First-principles data

bare Mo(110) versus amorphous Si₃N₄ with surface densities of 4.3 nm⁻² NH₂ and 4.3 nm⁻² NH, initial uptake of bis(tert-butylimido)bis(dimethylamido)molybdenum after the inhibitor aniline (100 Pa; a full layer wherever it stays), partial pressure of the precursor: 10 Pa by transition-state theory on optB88-vdW//r2SCAN+rVV10 (no better than guessing on published processes) (remark: r2SCAN+rVV10 missed its lab check on sticking probabilities; first steps on ideal surfaces, not a film's selectivity; one patch of a glass that a learned potential made; the slab has a lower form; this approach missed its lab check on selectivity; uptake on Mo(110) is rough) -> log10 of the uptake rate on Mo(110) over that on Si3N4 (150 °C) -14.1, log10 of the uptake rate on Mo(110) over that on Si3N4 (250 °C) -11.7, log10 of the uptake rate on Mo(110) over that on Si3N4 (350 °C) -10.0
Ta(CO)₄(a) → Ta(CO)₃(a) + CO(a) at the Si-terminated TaSi₂(101̄2) surface by harmonic transition-state theory on RPBE//rev-vdW-DF2 (remark: the barrier may be too low, as DFT didn't follow the whole path) -> log10 of the backward rate constant in s⁻¹ (300 °C, per site at unit coverages) 3.1
amorphous SiO₂ surface with an OH density of 4.1 nm⁻², MoOCl4 adsorbed, 1.45 nm² surface unit cell by transition-state theory on ωB97M-V//r2SCAN+rVV10 (remark: not checked against measurements; one patch of a glass that a learned potential made; the slab has a lower form) -> Arrhenius activation energy of molecular desorption (250 °C) 0.89 eV, log10 of the rate constant of molecular desorption in s⁻¹ (150 °C) 6.8, log10 of the rate constant of molecular desorption in s⁻¹ (250 °C) 8.9, log10 of the rate constant of molecular desorption in s⁻¹ (350 °C) 10.2, log10 of the rate constant of molecular desorption in s⁻¹ (450 °C) 11.2
unsupported 5-cation-layer ZrO₂ (111) slab cleaved from the monoclinic P21/c phase, with 4 NH in place of 4 O per face in a 49 Å² surface unit cell by r2SCAN+rVV10 (remark: not checked against measurements) -> mean cation Bader charge in cation layer 1 (counted from the surface, mean of both faces) 2.55 e, mean cation Bader charge in cation layer 2 (counted from the surface, mean of both faces) 2.66 e, mean cation Bader charge in cation layer 3 (counted from the surface, mean of both faces) 2.67 e
gaseous Mn(OAc)2⁻, septet, anion of: bis(acetato)manganese by ωB97M-V//ωB97X-D3(BJ) (remark: a ground state's spin is unsure) -> electronic energy of the quintet relative to the septet -0.11 eV
c-[CH(SiH₂)CHCHCHCH] adsorbed on CoSi₂(111) with Si termination by optB88-vdW//rev-vdW-DF2 (remark: the same calculation in rev-vdW-DF2 missed its lab check) -> formation energy (against SiH4(g), CH4(g) and H2(g)) 4.94 eV
ordered Ge₀.₂₅Si₀.₇₅ [No. 115], erbium replacing silicon (Er_Si), ordered alloy, Wyckoff position 2g with 2 Si and 2 Ge neighbors at an average distance of 2.38 Å by DD-RSH-CAM (remark: a charge may not be stable; this method missed its lab check on levels) -> zero phonon line (electron capture at charge 0) 0.64 eV
bare (0001) surface of α-Al₂O₃, etch step NF3(g) → F (on 1 Al) + NF2 (on 1 O) (NF3 breaking its N-F bond), surface unit cell of 1.37 nm² by HSE06-D3(BJ)//r2SCAN+rVV10 (remark: not checked against measurements) -> adsorption energy before reaction (negative if bound) -0.56 eV, reaction energy (from the separated reactants to the product) -1.86 eV
amorphous indium gallium zinc oxide with an atomic ratio of In:Ga:Zn = 2:3:1, Ga atom (bonded to 4 O at 1.82 to 1.90 Å) (the lower in coupling of 2 such), pristine, quenched model 1 by LAK on r2SCAN geometries (remark: such values missed their lab check; a learned potential made the glass) -> quadrupole coupling C_Q of ⁷¹Ga 11.5 MHz
β-Si₃N₄(0001) with mixed NH₂ (6.0 per nm²) and NH (6.0 per nm²) termination, reaction N-Hf(NH2)(NEtMe)2* + NH3 → N-Hf(NH2)2(NEtMe)* + HNEtMe (co-reactant's ligand exchange; following N-H* + Hf(NEtMe)4 → N-Hf(NEtMe)3* + HNEtMe and then N-Hf(NEtMe)3* + NH3 → N-Hf(NH2)(NEtMe)2* + HNEtMe; the grafted Hf is bonded to one NH and one NH2 of the surface), surface cell area 1.50 nm² by HSE06-D3(BJ)//r2SCAN+rVV10 (remark: r2SCAN+rVV10 missed its lab check on barriers) -> activation barrier (from the adsorbed state) 0.88 eV, transition-state energy (relative to the separated reactants) 0.28 eV, reverse barrier (from the adsorbed products) 0.41 eV, overall barrier (largest rise from any state to a later one, desorption included) 0.96 eV
Cl at a subsurface interstitial site of Si-terminated tetragonal WSi₂(112), Cl areal density 1.2 nm⁻², energetically preferred site between 2.15 and 4.3 Å deep by rev-vdW-DF2 (remark: metastable, as a structure with a displaced host atom lies lower) -> height of Cl above the clean surface's top atoms -4.36 Å, distance from Cl to the nearest Si 2.21 Å, distance from Cl to the nearest W 2.23 Å, Bader charge of Cl -1.13 e
CH₃CH₂CH₂CH₃ surface species on C54-TiSi₂(131) with Si and Ti in the outermost layer (axis lengths a < b < c) by detailed balance with unit sticking on r2SCAN+rVV10//rev-vdW-DF2 (remark: the same calculation in rev-vdW-DF2 missed its lab check on binding energies) -> log10 of the desorption rate constant in s⁻¹ (200 °C) 8.3, log10 of the desorption rate constant in s⁻¹ (300 °C) 9.7, log10 of the desorption rate constant in s⁻¹ (400 °C) 10.7
first transition state in the aqueous cleavage of the Si-O bond of Si(OH)3-OSiH3 (a cluster model of SiO2) by F⁻ with NH4⁺, 3 further explicit waters, etchant at 1 mol/L, its parts already together, associative path; at this point: Si-F forms by B3LYP-D4/C-PCM -> Si-O distance (bond to the leaving group) 1.669 Å, magnitude of the imaginary frequency 154 cm-1, Si-F distance (forming bond) 2.159 Å, angle between the forming bond and the bond to the leaving group 175 degrees
electron attachment to an isolated Hf(SH)₂ molecule with dissociation into neutral Hf(SH) and the SH⁻ anion by ωB97M-V//ωB97X-D3(BJ) (remark: not checked against measurements) -> thermochemical threshold energy at 0 K 1.81 eV
free-standing (011)-oriented film of polar orthorhombic HfO₂ (Pmn21, 2 cation layers thick), Miller indices based on a 3.4 × 5.1 × 3.8 Å unit cell, unpassivated, surfaces named according to the polarization before relaxation by r2SCAN+rVV10 (remark: not checked against measurements; the film left that phase as it relaxed, and what it became depends on the search) -> mean bond length of O bound to 2 cations (at the polarization's negative face) 1.97 Å, mean Bader charge of O bound to 2 cations (at the polarization's negative face) -1.22 e, mean bond length of O bound to 3 cations (at the polarization's negative face) 2.14 Å, mean Bader charge of O bound to 3 cations (at the polarization's negative face) -1.34 e, mean bond length of O bound to 4 cations (at the polarization's negative face) 2.19 Å, mean Bader charge of O bound to 4 cations (at the polarization's negative face) -1.35 e
clean Si(111)-2×2 adatom surface, reaction PH3(g) → PH2* + H* (dissociative adsorption; PH2 goes to the Si rest atom and H to the Si adatom) at an adatom and the nearest rest atom (bare Si and bare Si), surface cell area 1.54 nm² by RPBE//r2SCAN+rVV10 (remark: not checked against measurements) -> reaction energy (from the separated reactants to the product) -1.43 eV
t-Hf₀.₅Zr₀.₅O₂ (112) slab in vacuum (P42/nmc, 8 cation layers), indexed using lattice parameters 3.6, 3.6 and 5.2 Å, alternating planes of hafnium and zirconium, uptake of 3 NH₃ per 37 Å² cell on each face by LDA on r2SCAN+rVV10 geometries (remark: not checked against measurements; it may have no barrier to the lower form; some molecules are loosely bound and turn easily; sensitive to the arrangement of H; only metastable) -> magnitude of the difference between its faces' vacuum levels 0.02 eV
C₂H₂* → CHC* + H* on Rh(111) precovered with 4.0 CH₃C/nm², 1.01 nm² surface supercell by r2SCAN+rVV10//rev-vdW-DF2 (remark: not checked against measurements; the slab's lower magnetic state isn't used) -> reaction energy (each species adsorbed separately) 0.21 eV
CHC(CF₃)O* + O* → CC(CF₃)O* + OH* step on the (111) surface of Ir by r2SCAN+rVV10//rev-vdW-DF2 (remark: the same calculation in rev-vdW-DF2 missed its lab check) -> activation barrier from the separately adsorbed reactants 1.54 eV
shorted PbTiO₃ FeCAP (P4mm phase, (001) orientation) with SrO-terminated SrNbO₃(001) on both sides, film: 17 cation layers, termination: TiO₂, electrodes: SrNbO₃ (cubic perovskite) strained to the film, model: abrupt single-domain by r2SCAN+rVV10 (remark: this method missed its lab check; sensitive to the k-mesh; carriers spilled into the film in r2SCAN+rVV10, so barriers and fields reflect a pinned band edge, not the interface; includes any change in the interface's bonding) -> change in the electron barrier on polarization switching (pointing away from the electrode minus toward it) 0.51 eV, change in the electron barrier on polarization switching (pointing away from the electrode minus toward it, scaled to a thick film) 0.62 eV, effective screening length 0.030 Å
Rh + Pd system (two neutral atoms in free space), lowest state identified, atoms colliding head-on, vs. initial relative kinetic energy by scalar-relativistic LDA (remark: not checked against measurements) -> distance of closest approach (at 1000 eV) 0.694 Å, distance of closest approach (at 3000 eV) 0.4972 Å
polar orthorhombic (Pca21) Hf0.5Zr0.5O2 with Ti on 6.25% of the cation sites, (001) film at -3% biaxial strain, one quasi-random Hf15Zr15Ti2O64 cell, uniform polarization reversal with the polar and spacer layers swapping roles by HSE06 on r2SCAN+rVV10 geometries (remark: not checked against measurements) -> switching barrier 66.2 meV per formula unit
zirconium monocarbide (ZrC) [No. 225], bound H–vacancy pair, with the vacancy on the Zr site,, H adjacent to 5 Zr, with C of the host shifted off the regular lattice sites by RPBE on rescaled r2SCAN geometries (remark: not checked against measurements; the lone vacancy reconstructs, with host C displaced off the lattice sites) -> binding energy of interstitial H to the vacancy (positive if they attract, without zero-point energy) 1.63 eV, binding energy of interstitial H to the vacancy (positive if they attract, with zero-point energy from r2SCAN) 1.78 eV
wurtzite AlN with Zn on 12.5% of the cation sites and Zr on 12.5% of the cation sites, stress-free, one quasi-random Al36Zn6Zr6N48 cell by r2SCAN+rVV10 -> volume per cation site 22.23 Å³, c/a ratio 1.570, mean internal parameter u 0.3883
AlPt [No. 198], random distribution of Al on the Pt sublattice, 12% of Pt sites, equivalent to 6.2 per 100 total lattice sites by PBEsol -> shortest distance from Pt to the nearest Pt 2.86 Å, shortest distance from Pt to the nearest Al 2.48 Å, shortest distance from Al to the nearest Al 2.62 Å
clean Cu(110) surface, inhibitor layer of (dimethylamino)trimethylsilane (bound by SiMe3(NMe2) → SiC5H14N* + ½ H2), 1.08 nm² slab cell, inhibitor loading 0.9 molecules/nm² by r2SCAN+rVV10 -> work function 3.49 eV
diamond (carbon), cadmium at a substitutional site (Cd_C), q = -2, n_def = 1 × 10²⁰ cm⁻³, no scattering by free carriers by PBEsol (partly with r2SCAN force constants) + T-matrix and Boltzmann transport (remark: the same calculation in r2SCAN missed its lab check on dopants that give free carriers; from a small supercell, whose images affect the defect strongly) -> mean phonon-defect scattering rate from the mass change alone (4 THz) 5.7 ns⁻¹, mean phonon-defect scattering rate from the mass change alone (6 THz) 98 ns⁻¹, mean phonon-defect scattering rate from the mass change alone (8 THz) 870 ns⁻¹, mean phonon-defect scattering rate from the mass change alone (12 THz) 100 ns⁻¹, mean phonon-defect scattering rate from the mass change alone (16 THz) 60 ns⁻¹, mean phonon-defect scattering rate from the mass change alone (24 THz) 80 ns⁻¹
amorphous In-Ga-Zn oxide (In:Ga:Zn = 5:1:6), O atom (bonded to 2 In and 2 Zn at 2.02 to 2.19 Å), defect-free, quenched sample 1 by r2SCAN (remark: such values missed their lab check; a learned potential made the glass) -> quadrupole coupling C_Q of ¹⁷O 2.38 MHz, field-gradient asymmetry η 0.60
H-atom loss on electron ionization of gaseous InHI₂ (products: InI₂⁺ + H + 2 e⁻) by PBE0-D3(BJ)//ωB97X-D3(BJ) (remark: not checked against measurements) -> thermochemical threshold energy at 0 K 9.95 eV
aluminum nitride (AlN) [No. 216], In substituting for Al at an intrinsic stacking fault (ISF) on (111), charge state 0 by HSE06 on r2SCAN geometries (VASP) (remark: not checked against measurements) -> segregation energy (on the site nearest the fault plane, negative if bound) 0.149 eV, segregation energy (on the lowest site near the fault, negative if bound) -0.004 eV
cleavage of the Si–N bond of the silicon nitride cluster model Si(NH₂)₃-NH₂ by H₂SO₄ in aqueous solution, 3 extra explicit H2O, [preassociated etchant] = 1 M, associative mechanism by B3LYP-D4/C-PCM (remark: this method missed its lab check; ωB97M-V's Si-N barriers are far below those from measured etch rates) -> Gibbs energy rise at 25 °C (between the two points that set ωB97M-V's barrier) 33.3 kJ/mol
amorphous SiBCN with 8% H (modelled as Si28B24N54C8H10), one Ne atom, at one cell's bottleneck, in a ring of 6 Si, 3 B, 2 C and 7 N atoms, centred 1.53 Å from the nearest atom of the undisturbed glass, closest contact Ne to H 1.89 Å, at the transition state by r2SCAN+rVV10 (remark: the glass is a bond-switching model) -> Bader charge of Ne -0.04 e, largest displacement of an atom of the glass 0.49 Å, strain energy of the glass 0.14 eV